* aqueous conversion of [Cu(NH3)(H2O)4]²⁺ (square pyramidal, doublet) to [Cu(NH3)(H2O)5]²⁺ (octahedral, doublet), equation balanced using liquid H2O: LC-ωPBE-D3(BJ)/SMD//B3LYP-D4 with no outer waters (remark: not checked against measurements) standard Gibbs energy change at 25 °C 2.0 kJ/mol
* aqueous conversion of [Ru(SO4)(H2O)5]⁺ (octahedral, doublet, ligand bound by 1 sulfuryl O) to [Ru(HSO4)(OH)(H2O)4]⁺ (octahedral, doublet, ligand bound by 1 sulfuryl O, protonated at sulfuryl O), balanced by liquid water; ligand, in any protonation state: sulfate: ωB97M-V/SMD//B3LYP-D4 with no outer waters (remark: not checked against measurements) standard Gibbs energy change at 25 °C 10.0 kJ/mol
* aqueous conversion of [Co(C4H4O5)(H2O)3] (octahedral, quartet, ligand bound by 1 alcohol OH and 2 carboxyl O, protonated at coordinated alcohol O) to [Co(C4H4O5)(H2O)5] (octahedral, quartet, ligand bound by 1 carboxyl O, protonated at alcohol O), balanced by liquid water; ligand, in any protonation state: L-malate: ωB97M-V/SMD//B3LYP-D4 with no outer waters (remark: not checked against measurements) standard Gibbs energy change at 25 °C 12.6 kJ/mol
* the aqueous conversion of [Cd(NH2OH)(OH)(H2O)4]⁺ (octahedral, singlet, ligand bound by 1 amine N, protonated at O on N) to [Cd(NH2OH)(OH)(H2O)3]⁺ (trigonal bipyramidal, singlet, ligand bound by 1 amine N, protonated at O on N), balanced by liquid water; ligand, in any protonation state: hydroxylamine: PBE0-D3(BJ)/SMD//B3LYP-D4 with no outer waters (remark: not checked against measurements) standard Gibbs energy change at 25 °C 2.7 kJ/mol